DFT results

1. low-density a-InGaZnO4 model with ρ = 5.53 g·cm⁻³, Ga atom (bonded to 4 O; 3.78 Å from the defect) at an O vacancy (charge +2; the missing O was bonded to 1 In, 1 Ga and 2 Zn; nearest metals Ga at 2.4 Å, In at 2.5 Å, Zn at 2.5 Å, Zn at 2.8 Å and Ga at 3.2 Å): HSE06 on r²SCAN geometries (remark: such values missed their lab check; a learned potential made the glass) C_Q(⁷¹Ga) 25.8 MHz